Calculated properties

According to r2SCAN meta-GGA, tetragonal YNiIn6 (space group P4/mmm, no. 123) has an In 5p electron count per atom (filled states) of 2.1 and an EF-referenced center of mass of the occupied In 5p partial DOS of -3.59 eV.
According to r2SCAN meta-GGA, Mg3TiIr2 (space group Fd-3m) has a Ti 3d electron count per atom (filled states) of 3.0, an EF-referenced center of mass of the occupied Ti 3d partial DOS of -2.59 eV, an Ir 5d electron count per atom (filled states) of 8.3 and an EF-referenced center of mass of the occupied Ir 5d partial DOS of -2.86 eV.
According to r2SCAN meta-GGA, Hf2Cr4Zn3C3 (space group C2/c) has a Hf 5d electron count per atom (filled states) of 3.1, an EF-referenced center of mass of the occupied Hf 5d partial DOS of -3.03 eV, a Cr 3d electron count per atom (filled states) of 5.1, an EF-referenced center of mass of the occupied Cr 3d partial DOS of -2.36 eV, a Zn 3d electron count per atom (filled states) of 9.9 and an EF-referenced center of mass of the occupied Zn 3d partial DOS of -7.20 eV.
According to r2SCAN meta-GGA, V5C2 (space group C2/c) has a V 3d electron count per atom (filled states) of 3.9, an EF-referenced center of mass of the occupied V 3d partial DOS of -2.11 eV, a C 2p electron count per atom (filled states) of 3.4 and an EF-referenced center of mass of the occupied C 2p partial DOS of -4.46 eV.
At the r²SCAN+U level, monoclinic BaCr(AsO4)2 (space group C2/m, no. 12) shows an As 4p electron count per atom (filled states) of 1.2, an As 4p-band center vs. VBM (occupied states) of -4.86 eV, an O 2p electron count per atom (filled states) of 5.0 and an O 2p-band center vs. VBM (occupied states) of -2.63 eV.
According to r2SCAN meta-GGA, tetragonal MgZr2Pd3 (space group P4/mmm, no. 123) has a Zr 4d electron count per atom (filled states) of 2.9, an EF-referenced center of mass of the occupied Zr 4d partial DOS of -2.58 eV, a Pd 4d electron count per atom (filled states) of 9.3 and an EF-referenced center of mass of the occupied Pd 4d partial DOS of -3.75 eV.
According to r2SCAN meta-GGA, monoclinic Sc2CoSn2 (space group C2/m, no. 12) has a Sc 3d electron count per atom (filled states) of 1.9, an EF-referenced center of mass of the occupied Sc 3d partial DOS of -1.75 eV, a Co 3d electron count per atom (filled states) of 8.0, an EF-referenced center of mass of the occupied Co 3d partial DOS of -1.66 eV, a Sn 5s electron count per atom (filled states) of 1.4 and an EF-referenced center of mass of the occupied Sn 5s partial DOS of -7.90 eV.
According to r2SCAN meta-GGA, orthorhombic Fe5Co6Ga (space group Immm, no. 71) has a Fe 3d electron count per atom (filled states) of 6.6, an EF-referenced center of mass of the occupied Fe 3d partial DOS of -3.46 eV, a Co 3d electron count per atom (filled states) of 7.8, an EF-referenced center of mass of the occupied Co 3d partial DOS of -2.72 eV, a Ga 4s electron count per atom (filled states) of 1.3 and an EF-referenced center of mass of the occupied Ga 4s partial DOS of -7.86 eV.